Simulation summary

compound	system	functional	remark	per-cell infrared absorption intensity for light polarized normal to the surface [km/mol]
α-cristobalite SiO2(101) with 4.9 single silanols per nm²	band of the skeletal bend at CH bonded to two C and Mg (the lower in wavenumber of 2 such; 2 modes per cell) at the reacting site after the step O-SiMe3* + MgCp2 → O-Mg(C5H5)* + Si(C5H5)Me3 (earlier: SiMe3(NMe2) binds at O-H and loses NMe2 as HNMe2), 1.6 nm² cell	rev-vdW-DF2	not checked against measurements; the product may have lower forms	0.3